Computed values

amorphous GaZnO_x (Ga/Zn = 1/2), O atom (neighbours Zn at 1.81 Å (which has 3 O), Ga at 1.86 Å (4 O), Zn at 1.99 Å (4 O); 2.44 Å from the defect) at an O vacancy (charge +2; the missing O was bonded to 1 Ga and 3 Zn; nearest metals Ga at 2.1 Å, Zn at 2.4 Å, Zn at 2.4 Å, Zn at 2.6 Å and Zn at 3.3 Å)
functional: r2SCAN with half a core hole
remark: such values missed their lab check; a learned potential made the glass; includes a lasting rearrangement of the glass
O K-edge NEXAFS onset shift referenced to the same atom without the defect: -0.98 eV
O K-edge XANES centroid shift (same atom, with defect minus without): -0.08 eV